r2SCAN+rVV10 run on CsRbSiTe3 [P-1] finished: calculated density = 4.17 g/cm³, energy relative to competing phases = 9 meV atom⁻¹, crystal binding energy relative to isolated atoms = 3.14 eV per atom